Calculated properties

β-Si3N4, Se_N, N site at Wyckoff position 2c (3-fold axis), q = -1 by DFT-r2SCAN → smallest eigenvalue of the on-site force-constant matrix of Se 9.3 eV/Å², intermediate principal value of the onsite force-constant tensor Φ_ii of the selenium atom 23.0 eV/Å², on-site spring constant k_max of selenium in the direction of greatest stiffness 27.0 eV/Å²